Computed values

NbScSi2 (space group Pmc21), neutral V_{Si} defect (next to 4 Nb, 3 Sc and 2 Si), 32 atoms per supercell
functional: DFT-PBE
average DOS within approximately ±0.4 eV of the Fermi level: 0.432 states/eV per atom